Computed values

## cubic Si₃P₄ in #220
DFT-PBEsol results
mass density: 2.748 g cm⁻³
average nearest-neighbor distance: 2.265 Å
lattice constant a: 7.954 Å
avg. NN distance at the P site (3 neighbors): 2.265 Å